Lu2Fe3Si4 (space group Cmcm) by r²SCAN → bulk modulus 126 GPa
tetragonal Hg<sub>3</sub>ZnTe<sub>4</sub> (space group I-42m) by r2SCAN+rVV10 → density 7.43 g/cm³, energy above competing phases 4 meV/atom, cohesive energy 1.99 eV/atom, states at Fermi level 0.00 per eV per atom